formula	space group	system	theory	remark	result
tetragonal Co4PtPd4	I4/mmm, no. 139	-	EAM (force field)	-	modulus of rigidity (Hill average) 65.01 GPa; Hill Young's modulus EH 176.4 GPa; elastic constant C11 311.1 GPa; elastic constant C12 121.2 GPa; elastic constant C13 181.5 GPa; elastic constant C33 262.6 GPa
tetragonal ordered W1.5Mo1.5Ni	P4mm, no. 99	[001]–[110] shear strain: +4.5%	MS-PBEl	-	density of states within about 0.2 eV of the Fermi energy 0.802 states/eV per atom
rhombohedral ordered Na0.8Li0.2I	R-3m, no. 166	-	PBEsol	-	formation enthalpy -1.40 eV per atom
monoclinic Cs2TiF2Br4	C2/m, no. 12	-	B3PW91	-	calculated minimum vertical band gap 3.220 eV
tetragonal Sr3In2O6	I4/mmm, no. 139	-	HSE06	-	lattice parameter along the a axis 4.118 Å; unit cell dimension c 20.46 Å; density ρ 5.634 g/cc; mean distance to the closest neighbouring atom 2.182 Å
orthorhombic Zr2Al3	Cmcm, no. 63	-	LDA	-	density of states within about 0.2 eV of the Fermi energy 0.386 states/eV per atom
rhombohedral PbMoF6	R-3m, no. 166	-	OFR2	-	density of states within about 0.2 eV of the Fermi energy 0.893 states/eV per atom; spin polarisation near the Fermi level 100 %; maximum site-projected spin moment 1.700 μ_B
orthorhombic PbTi2SnO6	Amm2, no. 38	[100] axis strained uniaxially by -1%	r2SCAN	-	strain energy Es 0.468 meV per atom; σ (uniaxial, tension positive) -1.228 GPa
rhombohedral Y3C	R-3m, no. 166	pressurized to 0.5 GPa	OFR2	-	volume per atom 24.8 Å3/atom
tetragonal Hf4AgIn3	I4/mmm, no. 139	-	PET-OMat-S (machine-learned potential)	-	volume per atom 21.1 Å3/atom
Y2FeC2	C2/m	-3% biaxial strain in the (001) plane	PBEsol+DMFT	-	maximum PM-phase persistent d-shell moment 0.514 μ_B; largest instantaneous d-shell moment m_inst 1.797 μ_B; quasiparticle mass enhancement factor m*/mb 1.594
KErS2	P63/mmc	-	HSE06	-	calculated band gap 3.26 eV
monoclinic ordered Cu2ZnSn0.5Ge0.5Se4	C2, no. 5	pressurized to 0.5 GPa	TPSSh	-	calculated band gap 0.74 eV
tetragonal Ba2RuZnN	P4/mmm, no. 123	-	GAM	-	B0 46 GPa
trigonal Ba3RuFe2S9	P-3m1, no. 164	-	HSE06	-	density of states within about 0.4 eV of the Fermi energy 0.298 states/eV per atom; spin polarisation near the Fermi level -44.35 %; maximum site-projected spin moment 3.937 μ_B
monoclinic CrAu5	C2/m, no. 12	[001] axis strained uniaxially by +1%	PET-OMat-S (machine-learned potential)	-	volume per atom 17.5 Å3/atom
monoclinic ordered GeSe0.5Te0.5	Cm, no. 8	-	MACE-MPA-0 (machine-learned potential)	doubtful: it includes the strain energy of another functional's geometry	formation enthalpy -0.13 eV per atom
orthorhombic RbHg2GaTe4	I222, no. 23	-	PBEsol	-	formation enthalpy -0.39 eV per atom
orthorhombic CuSnAgIn	Pmm2, no. 25	-	PBEsol	-	density of states within about 0.2 eV of the Fermi energy 0.347 states/eV per atom
orthorhombic Cu2HgSiO4	Pmn2_1, no. 31	-	MACE-MPA-0 (machine-learned potential)	-	formation enthalpy -1.29 eV per atom
tetragonal HfFe2B2	I4/mmm, no. 139	-0.75% (001) biaxial strain	PBEsol	-	volume per atom 10.0 Å3/atom
Sr4Ag3Sn	Pmm2	-	LDA	-	density of states within about 0.2 eV of the Fermi energy 0.683 states/eV per atom
In2AlBSb4	Amm2	-	PET-MAD-S 1.6 (machine-learned potential)	without LO-TO splitting	highest phonon wavenumber at q = 0 (without LO–TO splitting) 467 cm^-1
monoclinic Zn2MoO4	C2/c, no. 15	+2.4% [010] uniaxial strain, lateral dimensions fixed	GLLB-SC	-	calculated minimum vertical band gap 1.330 eV